Simulation summary

With r2SCAN (on a learned potential's structures, which DFT didn't relax again where its forces were small, with any size correction from that potential's own relaxations), we obtain for Tc3C2 [P63/mmc] (ion: O, by: interstitial, directions: 1) an E<sub>m</sub> (O_i, lowest-barrier path) of 2.37 eV.